| Compound | System | Functional | Remark | Result |
|---|---|---|---|---|
| M-phase (P21/c) ZrO2 (-111) film with 6 layers of metal ions and vacuum on both sides | unpassivated slab, 1 Hf in place of Zr per 44 Å² in-plane cell, dopants in the innermost layers | r²SCAN on r²SCAN+rVV10 geometries | not checked against measurements | solution energy (taking up monoclinic HfO2 and giving off monoclinic ZrO2) 0.004 eV per Hf; magnitude of the change on doping in the vacuum-level step 0.03 eV |
| a free-standing (101) film of 6 cation layers cut from anatase (I41/amd) TiO2 | 2×1 cell, bare, doped with 1 Hf for Ti per 39 Å² cell, dopants in the outermost cation layer | LDA on r²SCAN+rVV10 geometries | not checked against measurements | solution energy (taking up monoclinic HfO2 and giving off rutile TiO2) 0.437 eV per Hf; change on doping in the vacuum-level step (face near the dopants minus far face) 0.14 eV |